Simulation summary

## alpha-nickel(II) sulfide
PBE+D3 results
remark: D3 may have made this false
magnetization M: 0.0 μ_B/atom

## Sc-Os compound ScOs2 [No. 194]
vdW-DF-cx results
magnetization M: 0.0 μ_B/atom

## CuFeSe2 (copper iron selenide) [No. 111]
vdW-DF-cx results
remark: in its own antiferromagnetic order
magnetization M: 0.0 μ_B/atom

## chalcopyrite AgFeSe2 [No. 122]
PBE+D3 results
remark: in its own antiferromagnetic order
magnetization M: 0.0 μ_B/atom

## huebnerite manganese tungstate
BLYP results
remark: in its own antiferromagnetic order
magnetization M: 0.0 μ_B/atom

## PbFeO(BO3) [No. 62]
rev-vdW-DF2 results
remark: in its own antiferromagnetic order
magnetization M: 0.0 μ_B/atom

## TaCl3 (tantalum trichloride) [No. 12]
HSE06+D3 results
magnetization M: 0.0 μ_B/atom

## barium cobalt fluoride BaCoF4 [No. 36]
DFT-r2SCAN results
remark: in its own antiferromagnetic order
magnetization M: 0.0 μ_B/atom

## CsCl-type HfCo
DFT-r2SCAN results
magnetization M: 0.5 μ_B/atom

## spinel MnFe2O4 [Fd-3m]
rev-vdW-DF2 results
magnetization M: 0.7 μ_B/atom
experimental value: saturation moment per atom 0.714 μB (extrapolated to 0 K)

## Ni3S4 (trinickel tetrasulfide) [No. 227]
r²SCAN0 results
magnetization M: 0.0 μ_B/atom

## C15 ZrV2 [Fd-3m]
DFT-PBE results
magnetization M: 0.0 μ_B/atom